orthorhombic ordered Ta₁.₅Nb₂.₅Pt in #38 by r2SCAN+D3(BJ) => atomic volume 17.1 Å³ per atom
rhombohedral ordered In₀.₅Al₀.₅As₀.₇₅Sb₀.₂₅ in #160, +3% uniaxial strain along [1-100] by DFT-PBEsol => E_strain 5.006 meV per atom, axial stress under uniaxial loading (tensile positive) 2.122 GPa
orthorhombic WIr₅ in #65 by OFR2 => ΔE_f -0.22 eV per atom
trigonal Ti₃STe₅ in #156 by r2SCAN+rVV10 => atomic volume 26.1 Å³ per atom